N_O defect in melt-quenched amorphous InGaZnO₄ (quench rate: 270 K/ps), avg. over sites by DD-PBE0 (remark: a learned potential made the glass; not checked against measurements, and a related check on crystals missed; the sites that gave a value needn't be typical) => O-vacancy filling reaction energy vs. ½N₂ (q_empty = 0, q_filled = -1, EF at CBM, favorable below zero) -0.29 eV, O-vacancy filling reaction energy vs. ½N₂ (q_empty = +2, q_filled = -1, EF at CBM, favorable below zero) -1.22 eV